| Compound | Space group | Case | Functional | Remark | Result |
|---|---|---|---|---|---|
| gallium(III) arsenide (GaAs) | F-43m, #216 | ordered alloy with Si on 1 of 8 Ga sites, electrically neutral F-43m cell of Ga7SiAs8, tensile test along [111], fully relaxed apart from the imposed strain | HSE06 on r2SCAN geometries | not checked against measurements; earlier instabilities weren't tested | ideal tensile strength estimated at the r2SCAN peak strain 12.0 GPa |
| gaseous SiH2Cl | - | name: chlorosilyl radical | binary-encounter-Bethe (BEB) theory on Hartree-Fock orbitals with an ωB97M-V threshold | not checked against measurements | total electron-impact ionization cross section at 70 eV 7.23 Å²; total electron-impact ionization cross section at 100 eV 6.78 Å²; total electron-impact ionization cross section at 200 eV 5.08 Å²; total electron-impact ionization cross section at 500 eV 2.84 Å²; total electron-impact ionization cross section at 1000 eV 1.69 Å² |